Q: What does HSE06 hybrid DFT give for Ti on Hf's site in HfO2 (space group Pca21) (charge -2, spin 1, about C1 symmetry, nucleus: Hf with 7 O at 2.06 to 2.28 Å, 3.51 Å from the atom with the most spin) (remark: hardly checked against measurements for such a metal; the electron may be partly the host's own; the isotropic part lacks core polarization)?
A: The isotropic hyperfine coupling constant of ¹⁷⁷Hf is 2.80 MHz and the ¹⁷⁷Hf anisotropic hyperfine parameter b (A∥ = a + 2b) is 0.13 MHz.

Task: estimate the r2SCAN on HSE06 geometries result for N on O's site next to Ta on Hf's site in HfZrO4 (space group Pc) (polar orthorhombic phase, Hf and Zr in alternate (001) planes, charge +1, spin 1/2, on the O site with 2 Hf and 1 Zr at a mean 2.11 Å, about C1 symmetry, nucleus: Hf with 6 O at 2.03 to 2.24 Å and 1 N at 2.25 Å, 2.25 Å from the atom with the most spin) (remark: hardly checked against measurements for such a metal; this charge is never the stable one; the isotropic part lacks core polarization).
Answer: isotropic hyperfine coupling constant of ¹⁷⁷Hf -17.3 MHz and ¹⁷⁷Hf anisotropic hyperfine parameter b (A∥ = a + 2b) -0.65 MHz